When HfRe2O9 [P-4m2, no. 115] is calculated with r²SCAN (remark: without LO-TO splitting), the highest zone-center phonon is 1047 cm⁻¹.

When KAsBr6 [R-3] is calculated with r²SCAN, the electronic permittivity is 9.41.

We ran r²SCAN on Y3SnC [Pm-3m, no. 221] and found that its formation energy is -0.78 eV per atom.

We ran r2SCAN+rVV10, from the Fermi surface on NaAg5As [P4/nmm, no. 129] and found that its mean plasma frequency is 4.65 eV.